Computed values

At the optB88-vdW//rev-vdW-DF2 level, conversion of surface-bound cyclo[CCHCHCHCHCH] to cyclo[CCCHCHCHCH] by O adatoms, with OH* as co-product, on Rh(100) (remark: the same calculation in rev-vdW-DF2 missed its lab check) shows an activation energy relative to the separately adsorbed reactants of 0.93 eV.
According to RPBE//rev-vdW-DF2, the reaction Ir(hfac)(a) + H(a) → Ir(a) + Hhfac(a) on Ir(100) (Hhfac: hexafluoroacetylacetone (enol), hfac: hexafluoroacetylacetonate) (remark: only an estimate, as no saddle converged) has an activation energy relative to the separately adsorbed reactants of 0.84 eV.
At the optB88-vdW//rev-vdW-DF2 level, the reaction HfNI* + H* → HfN* + HI* on Hf/N-terminated HfN(100) (remark: the same calculation in rev-vdW-DF2 missed its lab check; freeing the products takes more than this barrier; the path's real top is probably higher; only an estimate, as no saddle converged; a reactant or product has no intact minimum) shows an activation energy relative to the separately adsorbed reactants of 2.72 eV.
According to RPBE//rev-vdW-DF2, the reaction Zr(MeCp)* + H* → Zr* + MeCpH* on Al-terminated D023-ZrAl3(110) (MeCpH: 1-methylcyclopentadiene) (remark: the path's real top is probably higher; a lower minimum lies just before the saddle; only an estimate, as no saddle converged) has an activation energy relative to the separately adsorbed reactants of 2.94 eV.
At the r2SCAN+rVV10//rev-vdW-DF2 level, the reaction Ru(acac)2(CO)2* + O* → Ru(acac)2(CO)* + CO2* on Ru(10-15) precovered with 5.9 O per nm² (1.69 nm² cell, acac: acetylacetonate) (remark: the same calculation in rev-vdW-DF2 missed its lab check on clean surfaces' barriers; the layer rearranges into a higher form than its reference, and a lower one may exist; the search may have missed a lower arrangement of the layer; the barrier may be too low, as DFT didn't follow the whole path; DFT didn't follow the whole path) shows an activation energy relative to the separately adsorbed reactants of 1.94 eV.
According to optB88-vdW//rev-vdW-DF2, Al(CH3)* + H* → Al* + CH4* on the Al-terminated NiAl(100) surface (remark: the same calculation in rev-vdW-DF2 missed its lab check) has an activation energy relative to the separately adsorbed reactants of 2.03 eV.
At the r2SCAN+rVV10//rev-vdW-DF2 level, the reaction Al(CH3)2Cl2* + TiCl3* → Ti(CH3)Cl3* + Al(CH3)Cl2* on Al-terminated Al3Ti(110) (remark: the same calculation in rev-vdW-DF2 missed its lab check; may include the slab's own magnetism; the barrier may be too low, as DFT didn't follow the whole path; only an estimate, as no saddle converged) shows an activation energy relative to the separately adsorbed reactants of 0.74 eV.
According to r2SCAN+rVV10//rev-vdW-DF2, the Langmuir–Hinshelwood step Mo(CH2CHCHCH2)3* + O* → Mo(CH2CHCHCH2)2* + CH2CHCH(CH2)O* on the (110) surface of Mo precovered with 9.1 O per nm² (cell cross-section 1.75 nm^2) (remark: the same calculation in rev-vdW-DF2 missed its lab check on clean surfaces' barriers; the barrier may be too high, as the path starts above the reactants' lowest state; the layer rearranges into a higher form than its reference, and a lower one may exist; only an estimate, as no saddle converged) has an activation energy relative to the separately adsorbed reactants of 3.78 eV.